## the reaction Al(CH3)Cl* → AlCl* + CH3* on Ru(0001)
RPBE//rev-vdW-DF2 results
remark: this method puts whole depositions too far uphill
ΔE of reaction with adsorbates at infinite separation: -0.19 eV

## the reaction SiH2F* → SiH2* + F* on Mo(111)
rev-vdW-DF2 results
remark: not checked against measurements
ΔE of reaction with adsorbates at infinite separation: -0.15 eV